Simulation summary

tetragonal ZrTa2Ga4 (No. 139) / r²SCAN / density: 10.26 g/cm^3 / average nearest-neighbor distance ⟨dNN⟩: 2.659 Å / a: 6.571 Å / lattice parameter c: 5.488 Å / average of the 4 shortest interatomic distances from the Zr site: 2.826 Å
tetragonal TaMoGa (No. 107) / HSE / average volume per atom: 16.1 Å3/atom
Co3Al2Ge2 (Immm), -1% biaxial strain in the (100) plane / HSE / average volume per atom: 12.3 Å3/atom
trigonal KCdBiCl6 (No. 149) / HSE / average volume per atom: 32.4 Å3/atom